Relaxed structures from a DFT study of these cases:
- tricarbonyl(cycloheptatriene)molybdenum adsorbed on a full inhibitor layer of bis(dimethylamino)dimethylsilane (bound by SiMe2(NMe2)2 → SiC4H12N* + C2H6N*; 1.1 per nm²) on bare TiN(100)
- the reaction [C2H6N]* + Mo(cht)(CO)3 → [C2H6N]Mo(cht)(CO)2* + CO (Mo(cht)(CO)3 = tricarbonyl(cycloheptatriene)molybdenum) at a full inhibitor layer of bis(dimethylamino)dimethylsilane (bound by SiMe2(NMe2)2 → SiC4H12N* + C2H6N*; 1.1 per nm²) on bare TiN(100)
- the reaction Mo(cht)(CO)3 → Mo(cht)(CO)2* + CO* (Mo(cht)(CO)3 = tricarbonyl(cycloheptatriene)molybdenum) at a full inhibitor layer of bis(dimethylamino)dimethylsilane (bound by SiMe2(NMe2)2 → SiC4H12N* + C2H6N*; 1.1 per nm²) on bare TiN(100)
- the reaction Mo(cht)(CO)3 → C10H7MoO3* + H* (by C-H scission, on the surface's metal atoms; Mo(cht)(CO)3 = tricarbonyl(cycloheptatriene)molybdenum) at a full inhibitor layer of bis(dimethylamino)dimethylsilane (bound by SiMe2(NMe2)2 → SiC4H12N* + C2H6N*; 1.1 per nm²) on bare TiN(100)
- tricarbonyl(cycloheptatriene)molybdenum adsorbed on a full inhibitor layer of bis(dimethylamino)dimethylsilane (bound by SiMe2(NMe2)2 → SiC4H12N* + C2H6N*; 1.1 per nm²), less one molecule per cell, on bare TiN(100)
- the reaction Mo(cht)(CO)3 → Mo(cht)(CO)2* + CO* (and then CO leaves to the gas; Mo(cht)(CO)3 = tricarbonyl(cycloheptatriene)molybdenum) at a full inhibitor layer of bis(dimethylamino)dimethylsilane (bound by SiMe2(NMe2)2 → SiC4H12N* + C2H6N*; 1.1 per nm²), less one molecule per cell, on bare TiN(100)
- the reaction Mo(cht)(CO)3 → C10H7MoO3* + H* (by C-H scission, on the surface's metal atoms; Mo(cht)(CO)3 = tricarbonyl(cycloheptatriene)molybdenum) at a full inhibitor layer of bis(dimethylamino)dimethylsilane (bound by SiMe2(NMe2)2 → SiC4H12N* + C2H6N*; 1.1 per nm²), less one molecule per cell, on bare TiN(100)
- the reaction [C2H6N]* + Mo(cht)(CO)3 → [C2H6N]Mo(cht)(CO)2* + CO (Mo(cht)(CO)3 = tricarbonyl(cycloheptatriene)molybdenum) at a full inhibitor layer of bis(dimethylamino)dimethylsilane (bound by SiMe2(NMe2)2 → SiC4H12N* + C2H6N*; 1.1 per nm²), less one molecule per cell, on bare TiN(100)

They can include metastable forms and reference structures, such as a clean host or a free molecule. Learned potentials proposed many of the starting structures, and made any amorphous part.

A slab (C16H26MoN82O3SiTi80), relaxed in r2SCAN+rVV10 with the first 80 atoms held:
209
Lattice="13.3585 0 0 0 13.3585 0 0 0 27.5" pbc="T T F"
N 0 0 6
N 6.679 0 6
Ti 4.676 0.668 6
Ti 11.355 0.668 6
N 2.672 1.336 6
N 9.351 1.336 6
Ti 0.668 2.004 6
Ti 7.347 2.004 6
N 5.343 2.672 6
N 12.023 2.672 6
Ti 3.34 3.34 6
Ti 10.019 3.34 6
N 1.336 4.008 6
N 8.015 4.008 6
Ti 6.011 4.676 6
Ti 12.691 4.676 6
N 4.008 5.343 6
N 10.687 5.343 6
Ti 2.004 6.011 6
Ti 8.683 6.011 6
N 0 6.679 6
N 6.679 6.679 6
Ti 4.676 7.347 6
Ti 11.355 7.347 6
N 2.672 8.015 6
N 9.351 8.015 6
Ti 0.668 8.683 6
Ti 7.347 8.683 6
N 5.343 9.351 6
N 12.023 9.351 6
Ti 3.34 10.019 6
Ti 10.019 10.019 6
N 1.336 10.687 6
N 8.015 10.687 6
Ti 6.011 11.355 6
Ti 12.691 11.355 6
N 4.008 12.023 6
N 10.687 12.023 6
Ti 2.004 12.691 6
Ti 8.683 12.691 6
Ti 0 0 8.112
Ti 6.679 0 8.112
N 4.676 0.668 8.112
N 11.355 0.668 8.112
Ti 2.672 1.336 8.112
Ti 9.351 1.336 8.112
N 0.668 2.004 8.112
N 7.347 2.004 8.112
Ti 5.343 2.672 8.112
Ti 12.023 2.672 8.112
N 3.34 3.34 8.112
N 10.019 3.34 8.112
Ti 1.336 4.008 8.112
Ti 8.015 4.008 8.112
N 6.011 4.676 8.112
N 12.691 4.676 8.112
Ti 4.008 5.343 8.112
Ti 10.687 5.343 8.112
N 2.004 6.011 8.112
N 8.683 6.011 8.112
Ti 0 6.679 8.112
Ti 6.679 6.679 8.112
N 4.676 7.347 8.112
N 11.355 7.347 8.112
Ti 2.672 8.015 8.112
Ti 9.351 8.015 8.112
N 0.668 8.683 8.112
N 7.347 8.683 8.112
Ti 5.343 9.351 8.112
Ti 12.023 9.351 8.112
N 3.34 10.019 8.112
N 10.019 10.019 8.112
Ti 1.336 10.687 8.112
Ti 8.015 10.687 8.112
N 6.011 11.355 8.112
N 12.691 11.355 8.112
Ti 4.008 12.023 8.112
Ti 10.687 12.023 8.112
N 2.004 12.691 8.112
N 8.683 12.691 8.112
N -0.001 0.002 10.239
Ti 4.694 0.666 10.2
Ti 11.356 0.665 10.21
N 9.355 1.333 10.235
Ti 0.679 2.028 10.242
Ti 7.341 1.984 10.226
N 5.337 2.669 10.226
N 12.025 2.672 10.243
Ti 3.315 3.336 10.241
Ti 10.024 3.345 10.209
N 1.336 4.007 10.214
N 8.019 4.009 10.225
Ti 6.009 4.668 10.218
Ti 12.719 4.667 10.238
N 4.005 5.348 10.23
N 10.693 5.344 10.236
Ti 1.991 5.986 10.234
Ti 8.679 6.024 10.21
N 0.002 6.678 10.243
N 6.678 6.686 10.235
Ti 11.36 7.345 10.219
Ti 4.683 7.37 10.212
N 2.672 8.011 10.224
N 9.346 8.019 10.234
Ti 0.677 8.681 10.215
Ti 7.325 8.706 10.232
N 12.019 9.35 10.236
Ti 3.366 10.024 10.221
Ti 10.002 10.022 10.215
N 1.341 10.686 10.234
Ti 12.687 11.348 10.207
N 10.681 12.023 10.238
Ti 2.011 12.693 10.23
Ti 8.653 12.682 10.25
N 2.678 1.331 10.251
N 5.343 9.356 10.283
N 8.011 10.686 10.258
Ti 6.02 11.35 10.288
N 4.018 12.028 10.259
N 6.674 13.353 10.272
Ti 2.587 1.344 12.244
Ti 9.379 1.355 12.223
Ti 12.026 2.666 12.236
Ti 5.359 2.783 12.229
Ti 8.044 4.012 12.202
Ti 10.69 5.34 12.224
Ti 3.992 5.362 12.205
Ti 6.685 6.672 12.241
Ti 13.355 6.686 12.235
Ti 2.659 8.017 12.228
Ti 9.359 8.01 12.219
Ti 12.026 9.353 12.223
Ti 1.315 10.689 12.218
Ti 10.679 12.025 12.228
Ti 13.343 13.342 12.228
N 7.356 2.024 12.331
N 3.36 3.34 12.345
N 4.677 7.324 12.317
N 7.351 8.661 12.344
N 3.323 10.02 12.332
N 10.043 10.004 12.331
Ti 8.016 10.663 12.336
Ti 3.989 11.941 12.259
N 11.36 0.667 12.382
N 0.659 1.973 12.381
N 10.025 3.343 12.386
Ti 1.339 4.024 12.364
N 6.016 4.687 12.365
N 12.658 4.691 12.368
N 2.01 6.045 12.361
N 8.691 6.011 12.374
N 11.353 7.349 12.387
N 0.659 8.687 12.382
Ti 5.315 9.29 12.443
N 12.685 11.349 12.38
N 6.002 11.354 12.442
N 2.001 12.685 12.399
N 8.709 12.697 12.409
Ti 6.804 13.351 12.368
N 4.652 0.702 12.765
H 6.773 5.461 14.444
Si 4.968 0.964 14.453
H 5.495 3.525 14.468
C 1.313 4.074 14.489
H 2.685 8.414 14.457
O 8.29 10.406 14.509
H 3.84 7.042 14.556
N 6.666 0.459 14.747
H 7.469 2.432 14.678
H 3.244 10.467 14.691
N 4.721 8.958 14.762
H 8.839 6.479 14.939
C 3.614 8.03 14.943
H 8.634 1.147 15.033
C 4.895 2.77 14.991
H 3.862 3.119 14.994
H 4.885 11.038 15.022
C 7.623 9.596 15.086
H 3.256 12.604 15.144
C 7.607 1.495 15.206
C 4.182 10.237 15.221
H 6.351 11.8 15.29
C 6.83 6.007 15.382
C 3.731 0.124 15.579
O 1.282 4.13 15.636
H 4.766 5.624 15.649
C 8.083 6.569 15.714
H 7.929 12.434 15.691
C 6.868 12.678 15.653
H 2.932 0.845 15.782
H 5.265 2.787 16.023
H 3.326 7.927 16.001
Mo 6.561 8.344 15.951
C 5.639 5.995 16.177
H 7.5 1.671 16.284
H 3.946 10.246 16.295
H 4.164 13.195 16.54
H 6.528 12.904 16.67
H 9.413 7.797 16.812
C 8.442 7.314 16.855
C 6.266 9.815 17.208
C 5.414 6.46 17.443
H 4.388 6.434 17.792
C 7.562 7.696 17.885
O 6.197 10.639 18.022
C 6.466 6.816 18.454
H 7.978 8.407 18.591
H 6.899 5.906 18.894
H 5.989 7.357 19.273

A slab (C15H26MoN82O2SiTi80), relaxed in r2SCAN+rVV10 with the first 80 atoms held:
207
Lattice="13.3585 0 0 0 13.3585 0 0 0 27.5" pbc="T T F"
N 0 0 6
N 6.679 0 6
Ti 4.676 0.668 6
Ti 11.355 0.668 6
N 2.672 1.336 6
N 9.351 1.336 6
Ti 0.668 2.004 6
Ti 7.347 2.004 6
N 5.343 2.672 6
N 12.023 2.672 6
Ti 3.34 3.34 6
Ti 10.019 3.34 6
N 1.336 4.008 6
N 8.015 4.008 6
Ti 6.011 4.676 6
Ti 12.691 4.676 6
N 4.008 5.343 6
N 10.687 5.343 6
Ti 2.004 6.011 6
Ti 8.683 6.011 6
N 0 6.679 6
N 6.679 6.679 6
Ti 4.676 7.347 6
Ti 11.355 7.347 6
N 2.672 8.015 6
N 9.351 8.015 6
Ti 0.668 8.683 6
Ti 7.347 8.683 6
N 5.343 9.351 6
N 12.023 9.351 6
Ti 3.34 10.019 6
Ti 10.019 10.019 6
N 1.336 10.687 6
N 8.015 10.687 6
Ti 6.011 11.355 6
Ti 12.691 11.355 6
N 4.008 12.023 6
N 10.687 12.023 6
Ti 2.004 12.691 6
Ti 8.683 12.691 6
Ti 0 0 8.112
Ti 6.679 0 8.112
N 4.676 0.668 8.112
N 11.355 0.668 8.112
Ti 2.672 1.336 8.112
Ti 9.351 1.336 8.112
N 0.668 2.004 8.112
N 7.347 2.004 8.112
Ti 5.343 2.672 8.112
Ti 12.023 2.672 8.112
N 3.34 3.34 8.112
N 10.019 3.34 8.112
Ti 1.336 4.008 8.112
Ti 8.015 4.008 8.112
N 6.011 4.676 8.112
N 12.691 4.676 8.112
Ti 4.008 5.343 8.112
Ti 10.687 5.343 8.112
N 2.004 6.011 8.112
N 8.683 6.011 8.112
Ti 0 6.679 8.112
Ti 6.679 6.679 8.112
N 4.676 7.347 8.112
N 11.355 7.347 8.112
Ti 2.672 8.015 8.112
Ti 9.351 8.015 8.112
N 0.668 8.683 8.112
N 7.347 8.683 8.112
Ti 5.343 9.351 8.112
Ti 12.023 9.351 8.112
N 3.34 10.019 8.112
N 10.019 10.019 8.112
Ti 1.336 10.687 8.112
Ti 8.015 10.687 8.112
N 6.011 11.355 8.112
N 12.691 11.355 8.112
Ti 4.008 12.023 8.112
Ti 10.687 12.023 8.112
N 2.004 12.691 8.112
N 8.683 12.691 8.112
Ti 4.692 0.664 10.188
Ti 11.355 0.666 10.21
N 2.679 1.33 10.246
N 9.352 1.333 10.236
Ti 0.67 1.999 10.222
Ti 7.332 1.986 10.232
N 5.342 2.666 10.224
N 12.024 2.671 10.236
Ti 3.346 3.325 10.221
Ti 10.024 3.343 10.21
N 1.336 4.008 10.236
N 8.019 4.008 10.227
Ti 6.009 4.669 10.22
Ti 12.688 4.677 10.212
N 4.005 5.349 10.224
N 10.687 5.346 10.235
Ti 2 6.017 10.212
Ti 8.684 6.021 10.216
N 0.001 6.68 10.236
N 6.681 6.685 10.236
Ti 11.361 7.346 10.22
Ti 4.685 7.368 10.214
N 2.674 8.016 10.224
N 9.346 8.019 10.236
Ti 0.675 8.681 10.216
Ti 7.324 8.706 10.232
N 12.02 9.353 10.237
Ti 3.364 10.017 10.227
Ti 10.002 10.023 10.215
N 1.341 10.686 10.236
Ti 12.69 11.355 10.212
N 10.68 12.023 10.239
Ti 2.014 12.693 10.233
Ti 8.653 12.682 10.25
N 13.357 13.355 10.238
N 5.343 9.356 10.285
N 8.011 10.686 10.258
Ti 6.02 11.351 10.289
N 4.018 12.025 10.261
N 6.673 13.353 10.275
Ti 2.587 1.355 12.239
Ti 9.378 1.357 12.224
Ti 12.034 2.672 12.229
Ti 5.355 2.782 12.23
Ti 1.335 4.021 12.223
Ti 8.042 4.011 12.205
Ti 10.69 5.34 12.225
Ti 3.983 5.356 12.199
Ti 0 6.676 12.229
Ti 6.684 6.669 12.242
Ti 2.657 8.016 12.231
Ti 9.359 8.011 12.22
Ti 12.028 9.352 12.224
Ti 1.315 10.689 12.221
Ti 10.679 12.026 12.23
Ti 13.347 13.345 12.23
N 7.354 2.024 12.334
N 4.675 7.321 12.318
N 7.351 8.66 12.345
N 3.323 10.018 12.336
N 10.044 10.004 12.331
Ti 8.016 10.664 12.335
Ti 3.986 11.941 12.262
N 11.362 0.67 12.381
N 0.667 2.005 12.399
N 10.027 3.343 12.386
N 3.327 3.35 12.363
N 6.012 4.686 12.369
N 12.691 4.68 12.385
N 1.998 6.013 12.381
N 8.693 6.01 12.378
N 11.355 7.346 12.387
N 0.659 8.684 12.383
Ti 5.318 9.29 12.444
N 6.002 11.355 12.443
N 12.685 11.352 12.383
N 2.001 12.687 12.4
N 8.709 12.699 12.41
Ti 6.803 13.35 12.37
N 4.646 0.706 12.784
Si 4.966 0.961 14.469
H 5.458 3.53 14.48
H 6.768 5.464 14.45
H 2.694 8.428 14.462
O 8.293 10.414 14.508
H 3.845 7.054 14.561
H 7.451 2.453 14.681
H 3.258 10.479 14.692
N 6.67 0.472 14.757
N 4.731 8.966 14.766
H 8.84 6.477 14.938
C 3.621 8.043 14.949
H 8.633 1.181 15.025
C 4.877 2.767 15.012
H 3.838 3.102 15.024
H 4.902 11.047 15.009
C 7.628 9.603 15.087
H 3.238 12.616 15.143
C 7.603 1.517 15.207
C 4.197 10.25 15.219
H 6.365 11.815 15.317
C 6.831 6.01 15.388
C 3.747 0.104 15.603
H 4.768 5.635 15.66
C 8.086 6.569 15.716
H 7.95 12.453 15.684
C 6.888 12.696 15.664
H 2.97 0.83 15.863
H 5.259 2.79 16.04
H 3.333 7.942 16.007
Mo 6.568 8.352 15.954
C 5.642 6.002 16.186
H 7.504 1.692 16.286
H 3.968 10.267 16.294
H 4.201 13.12 16.536
H 6.566 12.927 16.686
H 9.419 7.8 16.807
C 8.448 7.318 16.853
C 6.284 9.826 17.209
C 5.421 6.469 17.453
H 4.396 6.446 17.805
C 7.57 7.704 17.885
O 6.219 10.653 18.02
C 6.476 6.825 18.461
H 7.99 8.416 18.588
H 6.91 5.916 18.902
H 6.002 7.369 19.279

A slab (C16H26MoN82O3SiTi80), relaxed in r2SCAN+rVV10 with the first 80 atoms held:
209
Lattice="13.3585 0 0 0 13.3585 0 0 0 27.5" pbc="T T F"
N 0 0 6
N 6.679 0 6
Ti 4.676 0.668 6
Ti 11.355 0.668 6
N 2.672 1.336 6
N 9.351 1.336 6
Ti 0.668 2.004 6
Ti 7.347 2.004 6
N 5.343 2.672 6
N 12.023 2.672 6
Ti 3.34 3.34 6
Ti 10.019 3.34 6
N 1.336 4.008 6
N 8.015 4.008 6
Ti 6.011 4.676 6
Ti 12.691 4.676 6
N 4.008 5.343 6
N 10.687 5.343 6
Ti 2.004 6.011 6
Ti 8.683 6.011 6
N 0 6.679 6
N 6.679 6.679 6
Ti 4.676 7.347 6
Ti 11.355 7.347 6
N 2.672 8.015 6
N 9.351 8.015 6
Ti 0.668 8.683 6
Ti 7.347 8.683 6
N 5.343 9.351 6
N 12.023 9.351 6
Ti 3.34 10.019 6
Ti 10.019 10.019 6
N 1.336 10.687 6
N 8.015 10.687 6
Ti 6.011 11.355 6
Ti 12.691 11.355 6
N 4.008 12.023 6
N 10.687 12.023 6
Ti 2.004 12.691 6
Ti 8.683 12.691 6
Ti 0 0 8.112
Ti 6.679 0 8.112
N 4.676 0.668 8.112
N 11.355 0.668 8.112
Ti 2.672 1.336 8.112
Ti 9.351 1.336 8.112
N 0.668 2.004 8.112
N 7.347 2.004 8.112
Ti 5.343 2.672 8.112
Ti 12.023 2.672 8.112
N 3.34 3.34 8.112
N 10.019 3.34 8.112
Ti 1.336 4.008 8.112
Ti 8.015 4.008 8.112
N 6.011 4.676 8.112
N 12.691 4.676 8.112
Ti 4.008 5.343 8.112
Ti 10.687 5.343 8.112
N 2.004 6.011 8.112
N 8.683 6.011 8.112
Ti 0 6.679 8.112
Ti 6.679 6.679 8.112
N 4.676 7.347 8.112
N 11.355 7.347 8.112
Ti 2.672 8.015 8.112
Ti 9.351 8.015 8.112
N 0.668 8.683 8.112
N 7.347 8.683 8.112
Ti 5.343 9.351 8.112
Ti 12.023 9.351 8.112
N 3.34 10.019 8.112
N 10.019 10.019 8.112
Ti 1.336 10.687 8.112
Ti 8.015 10.687 8.112
N 6.011 11.355 8.112
N 12.691 11.355 8.112
Ti 4.008 12.023 8.112
Ti 10.687 12.023 8.112
N 2.004 12.691 8.112
N 8.683 12.691 8.112
Ti 4.692 0.665 10.217
Ti 11.351 0.659 10.206
N 2.676 1.328 10.238
N 9.352 1.338 10.231
Ti 0.672 2.007 10.209
Ti 7.336 1.989 10.229
N 5.343 2.668 10.234
N 12.022 2.67 10.232
Ti 3.345 3.33 10.216
Ti 10.015 3.337 10.206
N 1.337 4.006 10.232
N 8.016 4.012 10.233
Ti 6.008 4.668 10.224
Ti 12.689 4.68 10.217
N 10.686 5.345 10.234
N 4.011 5.351 10.235
Ti 2.007 6.012 10.219
Ti 8.692 6.031 10.214
N 0.002 6.684 10.238
N 6.682 6.679 10.235
Ti 4.686 7.377 10.207
Ti 11.355 7.368 10.235
N 2.668 8.016 10.236
N 9.343 8.022 10.241
Ti 0.654 8.698 10.216
Ti 7.329 8.692 10.222
Ti 3.361 10.014 10.236
Ti 10.037 10.009 10.242
N 1.336 10.68 10.246
N 8.018 10.687 10.237
Ti 5.999 11.349 10.23
Ti 12.681 11.339 10.235
N 4.01 12.026 10.237
N 10.682 12.022 10.247
Ti 2.006 12.67 10.241
Ti 8.672 12.7 10.231
N 6.679 13.35 10.242
N 13.356 13.356 10.235
N 5.348 9.354 10.255
N 12.023 9.352 10.262
Ti 13.338 0.002 12.222
Ti 2.583 1.354 12.226
Ti 9.371 1.363 12.22
Ti 12.037 2.683 12.224
Ti 5.357 2.767 12.232
Ti 1.353 4.007 12.223
Ti 8.03 4.016 12.218
Ti 3.991 5.332 12.221
Ti 10.67 5.336 12.222
Ti 13.337 6.57 12.217
Ti 6.668 6.666 12.226
Ti 2.761 7.994 12.22
Ti 8.028 10.668 12.222
Ti 3.99 11.944 12.236
N 4.68 7.32 12.335
N 11.368 7.323 12.34
Ti 9.343 7.981 12.292
Ti 11.921 9.396 12.335
Ti 1.35 10.781 12.29
N 6.017 11.36 12.342
N 12.681 11.377 12.338
Ti 10.665 12.067 12.301
Ti 6.802 13.344 12.311
N 11.356 0.69 12.358
N 0.664 2.007 12.389
N 7.351 2.019 12.362
N 3.337 3.338 12.381
N 10.019 3.342 12.38
N 6.013 4.679 12.399
N 12.686 4.664 12.399
N 2.005 6.012 12.391
N 8.683 5.999 12.368
N 7.346 8.678 12.35
N 3.349 10.014 12.356
N 9.994 10.033 12.359
N 2.005 12.716 12.385
N 8.693 12.703 12.375
N 0.69 8.658 12.477
Ti 5.373 9.345 12.552
N 4.666 0.681 12.684
H 0.533 8.607 13.497
Si 4.925 0.549 14.398
O 9.575 8.001 14.537
N 5.278 9.155 14.521
O 1.177 10.71 14.51
N 6.632 0.055 14.634
O 10.636 12.111 14.641
H 3.178 9.081 14.665
H 7.412 2.017 14.846
C 10.555 8.593 14.835
H 6.202 11.343 14.847
H 3.922 11.593 14.751
H 5.227 3.029 14.859
H 7.347 9.185 14.914
C 0.158 10.251 14.923
H 7.915 11.796 15.03
H 8.586 0.704 15.058
H 3.606 2.47 15.24
H 4.013 7.585 15.182
C 4.072 8.692 15.163
C 11.11 11.187 15.205
C 6.881 12.095 15.242
C 3.841 12.601 15.183
H 2.786 12.882 15.15
C 7.554 1.019 15.254
C 4.661 2.185 15.273
C 6.421 8.783 15.323
H 6.547 7.684 15.381
Mo 11.985 9.577 15.863
H 13.318 6.751 16.006
H 4.011 9.027 16.21
H 4.131 12.48 16.233
H 7.418 1.049 16.342
H 4.958 2.099 16.323
H 6.771 12.14 16.334
H 6.315 9.14 16.36
C 13.246 7.605 16.674
H 1.981 7.329 17.045
H 11.224 6.997 17.247
C 1.174 8.034 17.242
C 11.991 7.761 17.333
C 12.726 9.948 17.706
H 1.098 11.21 17.934
C 1.514 9.095 17.999
C 11.819 8.93 18.107
C 0.64 10.3 18.336
H 2.515 9.122 18.422
H 11.056 9.015 18.878
H 0.591 10.397 19.43

A slab (C16H26MoN82O3SiTi80, net moment 1 μB), relaxed in r2SCAN+rVV10 with the first 80 atoms held:
209
Lattice="13.3585 0 0 0 13.3585 0 0 0 27.5" pbc="T T F"
N 0 0 6
N 6.679 0 6
Ti 4.676 0.668 6
Ti 11.355 0.668 6
N 2.672 1.336 6
N 9.351 1.336 6
Ti 0.668 2.004 6
Ti 7.347 2.004 6
N 5.343 2.672 6
N 12.023 2.672 6
Ti 3.34 3.34 6
Ti 10.019 3.34 6
N 1.336 4.008 6
N 8.015 4.008 6
Ti 6.011 4.676 6
Ti 12.691 4.676 6
N 4.008 5.343 6
N 10.687 5.343 6
Ti 2.004 6.011 6
Ti 8.683 6.011 6
N 0 6.679 6
N 6.679 6.679 6
Ti 4.676 7.347 6
Ti 11.355 7.347 6
N 2.672 8.015 6
N 9.351 8.015 6
Ti 0.668 8.683 6
Ti 7.347 8.683 6
N 5.343 9.351 6
N 12.023 9.351 6
Ti 3.34 10.019 6
Ti 10.019 10.019 6
N 1.336 10.687 6
N 8.015 10.687 6
Ti 6.011 11.355 6
Ti 12.691 11.355 6
N 4.008 12.023 6
N 10.687 12.023 6
Ti 2.004 12.691 6
Ti 8.683 12.691 6
Ti 0 0 8.112
Ti 6.679 0 8.112
N 4.676 0.668 8.112
N 11.355 0.668 8.112
Ti 2.672 1.336 8.112
Ti 9.351 1.336 8.112
N 0.668 2.004 8.112
N 7.347 2.004 8.112
Ti 5.343 2.672 8.112
Ti 12.023 2.672 8.112
N 3.34 3.34 8.112
N 10.019 3.34 8.112
Ti 1.336 4.008 8.112
Ti 8.015 4.008 8.112
N 6.011 4.676 8.112
N 12.691 4.676 8.112
Ti 4.008 5.343 8.112
Ti 10.687 5.343 8.112
N 2.004 6.011 8.112
N 8.683 6.011 8.112
Ti 0 6.679 8.112
Ti 6.679 6.679 8.112
N 4.676 7.347 8.112
N 11.355 7.347 8.112
Ti 2.672 8.015 8.112
Ti 9.351 8.015 8.112
N 0.668 8.683 8.112
N 7.347 8.683 8.112
Ti 5.343 9.351 8.112
Ti 12.023 9.351 8.112
N 3.34 10.019 8.112
N 10.019 10.019 8.112
Ti 1.336 10.687 8.112
Ti 8.015 10.687 8.112
N 6.011 11.355 8.112
N 12.691 11.355 8.112
Ti 4.008 12.023 8.112
Ti 10.687 12.023 8.112
N 2.004 12.691 8.112
N 8.683 12.691 8.112
Ti 4.692 0.665 10.224
Ti 11.35 0.656 10.206
N 2.675 1.328 10.238
N 9.353 1.339 10.231
Ti 0.671 2.006 10.212
Ti 7.336 1.989 10.228
N 5.343 2.668 10.234
N 12.022 2.669 10.233
Ti 3.345 3.33 10.216
Ti 10.017 3.337 10.207
N 1.337 4.006 10.232
N 8.016 4.012 10.232
Ti 6.007 4.668 10.224
Ti 12.69 4.681 10.219
N 10.686 5.346 10.234
N 4.01 5.352 10.235
Ti 2.005 6.012 10.219
Ti 8.691 6.031 10.212
N 0.001 6.685 10.24
N 6.681 6.679 10.235
Ti 4.686 7.378 10.207
Ti 11.353 7.369 10.229
N 2.667 8.017 10.238
N 9.343 8.021 10.244
Ti 0.65 8.701 10.229
Ti 7.328 8.692 10.218
Ti 3.363 10.014 10.235
Ti 10.036 10.01 10.232
N 8.019 10.687 10.235
Ti 5.999 11.348 10.232
Ti 12.677 11.341 10.233
N 4.01 12.026 10.237
N 10.682 12.022 10.248
Ti 2.006 12.668 10.239
Ti 8.676 12.7 10.228
N 6.68 13.35 10.241
N 13.356 13.356 10.237
N 5.349 9.353 10.253
N 12.021 9.353 10.268
N 1.336 10.68 10.253
Ti 13.337 0 12.226
Ti 2.583 1.353 12.226
Ti 9.372 1.363 12.221
Ti 12.037 2.684 12.225
Ti 5.357 2.766 12.233
Ti 1.352 4.008 12.224
Ti 8.03 4.016 12.217
Ti 3.99 5.333 12.221
Ti 10.671 5.336 12.222
Ti 13.336 6.575 12.224
Ti 6.667 6.664 12.225
Ti 2.756 7.995 12.224
Ti 8.03 10.67 12.22
Ti 3.994 11.944 12.237
N 4.678 7.32 12.334
N 11.365 7.326 12.323
Ti 9.336 7.976 12.311
N 7.346 8.679 12.344
Ti 11.916 9.401 12.348
N 9.999 10.028 12.34
Ti 1.351 10.78 12.308
N 6.019 11.359 12.34
N 12.685 11.374 12.334
Ti 10.662 12.07 12.331
Ti 6.803 13.345 12.312
N 11.356 0.691 12.356
N 0.664 2.007 12.389
N 7.351 2.019 12.358
N 3.336 3.338 12.379
N 10.019 3.343 12.378
N 6.013 4.679 12.398
N 12.685 4.665 12.397
N 2.006 6.01 12.386
N 8.682 5.999 12.364
N 3.356 10.012 12.35
N 2.005 12.715 12.382
N 8.691 12.703 12.367
N 0.695 8.654 12.459
Ti 5.378 9.341 12.571
N 4.669 0.68 12.674
H 0.465 8.634 13.475
Si 4.932 0.553 14.394
O 9.568 8.015 14.465
N 5.311 9.15 14.521
O 1.253 10.679 14.495
O 10.606 12.049 14.539
N 6.641 0.062 14.623
H 3.207 9.077 14.67
H 3.923 11.598 14.736
H 7.421 2.025 14.839
H 5.234 3.038 14.841
H 6.217 11.349 14.839
C 10.54 8.574 14.886
H 7.386 9.185 14.904
C 0.253 10.176 14.925
H 8.597 0.71 15.048
H 7.929 11.808 15.032
C 11.12 11.133 15.119
C 7.565 1.027 15.243
H 3.614 2.477 15.228
C 4.103 8.73 15.193
C 6.893 12.103 15.237
C 3.85 12.605 15.174
H 2.795 12.887 15.151
C 4.669 2.193 15.258
H 4.049 7.63 15.296
C 6.458 8.815 15.337
H 6.573 7.721 15.454
Mo 12.002 9.562 15.761
H 4.043 9.143 16.21
H 4.144 12.475 16.221
H 7.43 1.054 16.332
H 4.968 2.112 16.307
H 6.776 12.151 16.327
H 6.36 9.229 16.352
H 12.376 6.612 16.665
C 12.732 7.568 17.036
H 1.289 6.622 17.133
C 0.811 7.587 17.302
H 1.919 10.632 17.324
C 13.176 10.268 17.51
C 11.737 8.34 17.703
C 1.615 8.571 17.738
H 10.754 7.913 17.882
H 2.661 8.339 17.912
C 1.221 10.014 17.907
C 11.981 9.698 18.027
H 11.217 10.281 18.535
H 1.363 10.314 18.955
